DFT results

Q: What does DFT-PBE give for a (001)-oriented In surface [Fm-3m] (12.0 Å film)?
A: The mean distance to the nearest neighbour is 3.375 Å, the distance between the film's outermost nuclei is 9.554 Å and the shortest distance between two atoms is 3.372 Å.

Task: estimate the DFT-PBEsol result for a (10-10)-oriented RhCo surface [P6₃/mmc] (6.8 Å film).
Answer: mean distance to the nearest neighbour 2.494 Å, distance between the film's outermost nuclei 5.513 Å and shortest distance between two atoms 2.405 Å

Q: What does DFT-r2SCAN give for a (001)-oriented Al₄GeO₈ surface [C2/m] (22.7 Å film)?
A: The mean distance to the nearest neighbour is 1.787 Å, the distance between the film's outermost nuclei is 21.82 Å and the shortest distance between two atoms is 1.710 Å.

Task: estimate the DFT-PBEsol result for a (100)-oriented alpha-Pt₂Si surface (11.8 Å film).
Answer: mean distance to the nearest neighbour 2.437 Å, distance between the film's outermost nuclei 9.951 Å and shortest distance between two atoms 2.402 Å

Q: What does DFT-PBEsol give for a (110)-oriented rock-salt ScBi surface (6.3 Å film)?
A: The mean distance to the nearest neighbour is 2.924 Å, the distance between the film's outermost nuclei is 4.623 Å and the shortest distance between two atoms is 2.861 Å.

Task: estimate the rev-vdW-DF2 result for a sheet of Fe2PCl [P4mm] (3 layers).
Answer: mean distance to the nearest neighbour 2.317 Å, height between the outermost atoms 14.61 Å and mean spacing of the layers 5.696 Å

Q: What does DFT-PBE give for a (001)-oriented FeNiSi₂ surface [P2₁] (8.9 Å film) (remark: doubtful)?
A: The mean distance to the nearest neighbour is 2.282 Å, the distance between the film's outermost nuclei is 8.144 Å and the shortest distance between two atoms is 2.234 Å.

Q: What does DFT (LDA) give for a (0001)-oriented Mn₃Ga surface [P6₃/mmc] (6.1 Å film)?
A: The mean distance to the nearest neighbour is 2.354 Å, the distance between the film's outermost nuclei is 4.679 Å and the shortest distance between two atoms is 2.275 Å.

Task: estimate the DFT-PBE result for a (10-10)-oriented Hf₂TiCN₂ surface [P-3m1] (5.5 Å film).
Answer: mean distance to the nearest neighbour 2.033 Å, distance between the film's outermost nuclei 4.179 Å and shortest distance between two atoms 1.925 Å

Task: estimate the DFT-PBE result for a (100)-oriented Si₅C₂Ge₃ surface [I-4m2] (3.6 Å film).
Answer: mean distance to the nearest neighbour 2.076 Å, distance between the film's outermost nuclei 5.450 Å and shortest distance between two atoms 1.834 Å

Q: What does DFT-PBE give for the (11-20) surface of K4ZnP2 [R-3m] (5.7 Å film)?
A: The mean distance to the nearest neighbour is 2.772 Å, the distance between the film's outermost nuclei is 3.411 Å and the shortest distance between two atoms is 2.217 Å.

Q: What does DFT-PBE give for the (100) surface of TiGaSb [Fdd2] (4.0 Å film)?
A: The mean distance to the nearest neighbour is 2.635 Å, the distance between the film's outermost nuclei is 3.375 Å and the shortest distance between two atoms is 2.513 Å.

Task: estimate the DFT-PBEsol result for a (001) slab of galena (PbS) (11.8 Å film).
Answer: mean distance to the nearest neighbour 2.720 Å, distance between the film's outermost nuclei 8.747 Å and shortest distance between two atoms 2.712 Å

Q: What does DFT-PBEsol give for a (100)-oriented Ruddlesden–Popper KLaTiO₄ surface (7.6 Å film)?
A: The mean distance to the nearest neighbour is 2.089 Å, the distance between the film's outermost nuclei is 6.057 Å and the shortest distance between two atoms is 1.718 Å.

Task: estimate the rev-vdW-DF2 result for a two-dimensional structure of orthorhombic GeSe (4 layers).
Answer: mean distance to the nearest neighbour 2.570 Å, height between the outermost atoms 19.16 Å and mean spacing of the layers 5.519 Å

Q: What does DFT-PBE give for a (010)-oriented Zn₆SSe₅ surface [Cm] (12.1 Å film)?
A: The mean distance to the nearest neighbour is 2.405 Å, the distance between the film's outermost nuclei is 10.42 Å and the shortest distance between two atoms is 2.321 Å.